First-principles data

Calculations on a pair of substitutional tungsten (replacing molybdenum) and interstitial hydrogen atoms in molybdenum [Im-3m, no. 229] (108-site supercell, 2.88 Å apart, sharing 2 host neighbours, H beside 4 Mo) with DFT-r2SCAN yield a shortest H-Mo distance of 1.83 Å.